Simulation summary

Calculations on N2 Sn2 Sr1 (R-3m) with LDA (remark: doubtful: it relaxed to a cell whose proportions differ from the given one's by over 8%) yield an average volume per atom of 18 Å³ per atom.

With r2SCAN, we obtain for Ga1 In1 N2 (P-4m2) (pressurized to 15 GPa) an average volume per atom of 12 Å³ per atom.

Calculations on C1 N1 Ta1 W1 (P-6m2) with optB88-vdW yield an average volume per atom of 11 Å³ per atom.

With HSE06, we obtain for tantalum phosphide (I41md) (-1.6% biaxial strain parallel to (001)) an average volume per atom of 15 Å³ per atom.

With HSE12s, we obtain for Hf1 In1 Sc2 (P4/mmm) an average volume per atom of 23 Å³ per atom.

Calculations on Ag1 Ga1 Hg2 S1 Se3 (Cm) with PET-OMAD-S (machine-learned potential) yield an average volume per atom of 26 Å³ per atom.

Calculations on ScIrGa5 (P4/mmm) with WC yield an average volume per atom of 17 Å³ per atom.

Calculations on Ba1 Bi2 Zn2 (Fmmm) with PBEsol yield an average volume per atom of 27 Å³ per atom.

Calculations on N2 Nb1 V1 (Pmm2) (3/3 superlattice) with HSE06 yield an average volume per atom of 10 Å³ per atom.

Calculations on C2 Ga1 Ge1 Zr4 (P-6m2) with PBEsol yield an average volume per atom of 16 Å³ per atom.

Calculations on In3AlSb3As (Cm) with HSE06 yield an average volume per atom of 32 Å³ per atom.

With PET-OMat-S (machine-learned potential), we obtain for F1 Ge1 La1 N2 (Cmcm) an average volume per atom of 16 Å³ per atom.

Calculations on Mo2PtRh (Cmmm) with MS-PBEl yield an average volume per atom of 15 Å³ per atom.

Calculations on Mo1 Ta4 W1 (Cmmm) with PET-OMat-S (machine-learned potential) yield an average volume per atom of 17 Å³ per atom.

With PET-OMAD-S (machine-learned potential), we obtain for Cd1 Ga1 Ir1 Rh1 (F-43m) an average volume per atom of 15 Å³ per atom.

Calculations on Nb3 P4 V1 (P3m1) with PBEsol yield an average volume per atom of 15 Å³ per atom.

With PET-MAD-S 1.6 (machine-learned potential), we obtain for B1 Hg2 Li1 Se4 (I-4) (-1.5% biaxial strain parallel to (001)) an average volume per atom of 23 Å³ per atom.

With r2SCAN, we obtain for Be4 K1 Li2 Na1 Sb4 (C2/m) (remark: doubtful: this method may have relaxed the cell to another structure than the given one) an average volume per atom of 21 Å³ per atom.

Calculations on phenacite-type germanium(IV) nitride (-3% biaxial strain parallel to (10-10)) with PBEsol yield an average volume per atom of 12 Å³ per atom.

With r2SCAN, we obtain for Cu2 Na1 Se4 V1 (P-42m) an average volume per atom of 28 Å³ per atom.

Calculations on Au1 Co1 O1 Sr2 (P4/mmm) with LDA yield an average volume per atom of 19 Å³ per atom.

With HSE06, we obtain for Cu2 Nb1 (P6/mmm) an average volume per atom of 14 Å³ per atom.

With HSE06, we obtain for Co4Mn3Fe (Im-3m) an average volume per atom of 13 Å³ per atom.

With r2SCAN+D3(BJ), we obtain for In1 K2 O4 Sc1 (P2/m) an average volume per atom of 14 Å³ per atom.

Calculations on Ag1 O3 Se1 (P21/m) (+3% biaxial strain parallel to (001)) with HSE06 yield an average volume per atom of 13 Å³ per atom.

Calculations on Cu2 Si1 (Immm) with r2SCAN yield an average volume per atom of 12 Å³ per atom.

With HSE06, we obtain for BaMgZnGa2 (F222) an average volume per atom of 24 Å³ per atom.

Calculations on Ca2 Cs1 Rb1 Sb2 (P4mm) with PET-OMat-S (machine-learned potential) yield an average volume per atom of 43 Å³ per atom.

With r2SCAN, we obtain for Cd2 S1 Se1 (Cm) an average volume per atom of 27 Å³ per atom.

Calculations on Al1 Ga5 P4 Sb2 (Pmm2) (+0.75% biaxial strain parallel to (001)) with HSE06 yield an average volume per atom of 23 Å³ per atom.

Calculations on Co2PdPt (P4/mmm) with EAM (force field) yield an average volume per atom of 13 Å³ per atom.

With PET-OMat-S (machine-learned potential), we obtain for As4 Ga1 In3 (P3m1) an average volume per atom of 28 Å³ per atom.